Computed values

With PBEsol, we obtain for La2Pt3AuSi4 (C2) a unit-cell parameter a of 6.104 Å, a length of lattice vector b of 9.969 Å and a lattice parameter c of 6.103 Å.
Calculations on Ni2Cu3Al5 (Cm) with PBEsol yield a unit-cell parameter a of 11.80 Å, a length of lattice vector b of 3.994 Å, a lattice parameter c of 6.653 Å and a cell angle beta (conventional cell) of 123.0 degrees.
With PBE+D3(BJ), we obtain for the Br_I defect in tetragonal LuOI (P4/nmm) (1 in every 8 substituted) a unit-cell parameter a of 3.842 Å, a lattice parameter c of 9.030 Å, an average distance from the dopant site to its 17 nearest neighbors of 3.674 Å and a ΔV/V (per-atom volumes) of -1.146 %.
With PBEsol, we obtain for N substituting for O (6-fold site) in BaSrTi2O6 (I4mm) (1 in 18) a unit-cell parameter a of 5.563 Å, a lattice parameter c of 7.964 Å, an average distance from the dopant site to its nearest neighbor of 1.941 Å and a ΔV/V (per-atom volumes) of 0.324 %.
With PBE+D3(BJ), we obtain for InGaSeTe (P3m1) a unit-cell parameter a of 4.063 Å and a lattice parameter c of 16.42 Å.
With PBE, we obtain for HfZrO4 (Cmmm) a unit-cell parameter a of 6.906 Å, a length of lattice vector b of 6.918 Å and a lattice parameter c of 3.251 Å.
With r2SCAN, we obtain for the Pd_Ni defect in β-NiAs2 (1 in every 8 substituted) (remark: doubtful: the k-mesh, or the interpolation on it, may be too coarse) a unit-cell parameter a of 4.744 Å and a lattice parameter c of 3.607 Å.
Calculations on the Bi_Si defect in hexagonal WSiC2 (P63mc) (doped with 25% bismuth) with LDA yield a unit-cell parameter a of 3.121 Å, a lattice parameter c of 11.77 Å, an average distance from the dopant site to its 4 nearest neighbors of 2.455 Å and a ΔV/V (per-atom volumes) of 9.657 %.